Computed values

At the PET-OMat-S (machine-learned potential) level, orthorhombic IrPdSi$_2$ (space group Pmm2) (remark: without LO-TO splitting) shows a highest zone-center phonon frequency of 386 cm⁻¹.

According to vdW-DF-cx, CdCl2-type CoCl2 (space group R-3m) (remark: without LO-TO splitting) has a highest zone-center phonon frequency of 276 cm⁻¹.

At the GGA-PBEsol level, orthorhombic SrSnO$_3$ (space group Imma) (remark: without LO-TO splitting) shows a highest zone-center phonon frequency of 729 cm⁻¹.

According to GGA-PBE, trigonal LuCuNI (space group P3m1) (remark: without LO-TO splitting) has a highest zone-center phonon frequency of 555 cm⁻¹.